Calculated properties

DFT-PBEsol run on Ti2TaAl3 (Cmmm, orthorhombic) finished: mean atomic volume = 15.9 Å3/atom